Calculated properties

Q: What does Boltzmann transport at a constant relaxation time (r2SCAN's bands fitted to HSE06's, with spin-orbit coupling) give for monoclinic ordered BiI₀.₅Cl₀.₅ (C2/m) (temperature: 600, bands: hse06, doping: 20)?
A: The Seebeck coefficient with 10²⁰ holes per cm³ at 600 K from the bands alone is 112 μV/K, the conductivity mass with 10²⁰ holes per cm³ at 600 K is 0.34 mₑ, the complexity factor with 10²⁰ holes per cm³ at 600 K is 1.7, the peak power factor with holes at 600 K for 10 fs is 10.8 μW/(cm K²), the peak power factor with holes at 600 K for 10 fs along the best axis is 31.4 μW/(cm K²) and the ratio of the best axis's peak power factor with holes at 600 K to the worst axis's at that doping is 48.2.

Q: What does Boltzmann transport at a constant relaxation time (r2SCAN's bands fitted to HSE06's, with spin-orbit coupling) give for orthorhombic cesium hydride (CsH) (Cmcm) (temperature: 600, bands: hse06, doping: 20)?
A: The Seebeck coefficient with 10²⁰ holes per cm³ at 600 K from the bands alone is 308 μV/K, the conductivity mass with 10²⁰ holes per cm³ at 600 K is 1.18 mₑ, the complexity factor with 10²⁰ holes per cm³ at 600 K is 3.1, the peak power factor with holes at 600 K for 10 fs is 37.4 μW/(cm K²), the peak power factor with holes at 600 K for 10 fs along the best axis is 58.2 μW/(cm K²) and the ratio of the best axis's peak power factor with holes at 600 K to the worst axis's at that doping is 2.7.